Computed values

Crystal; Symmetry; Theory; Result
GeHfSiN4; P21/m, monoclinic; GGA-PBEsol; "Si–neighbour distance averaged over the 4 closest atoms 1.765 Å; Hf–neighbour distance averaged over the 4 closest atoms 2.038 Å"
Mg2SiGeO6; Cm, monoclinic; GGA-PBEsol; Si–neighbour distance averaged over the 4 closest atoms 1.677 Å